* C₄Ge₁₁PSi₁₂Sn₄ (Cm): LDA electronic density of states near the Fermi level (within about 0.4 eV) 0.127 states/eV per atom
* AgMgPdPt (Pmmm), neutral palladium antisite on the magnesium site (Pd_Mg), 32-atom cell: r²SCAN+D3(BJ) electronic density of states near the Fermi level (within about 0.4 eV) 0.418 states/eV per atom
* MnNi₄ (C2/m): vdW-DF2 electronic density of states near the Fermi level (within about 0.4 eV) 1.766 states/eV per atom, spin polarization near the Fermi level -20.80 %, largest atomic spin magnetic moment 1.658 μ_B [measured: Ni0.8Mn0.2 (alloy): ordered moment = 0.98 μB (for Mn, 96 K, in 20 kOe field, neutron diffuse scattering)]
* AlIn₂ (Fddd), neutral indium vacancy (V_In) (13-fold site), 36-atom cell: r²SCAN+D3(BJ)-ATM+SOC electronic density of states near the Fermi level (within about 0.4 eV) 0.427 states/eV per atom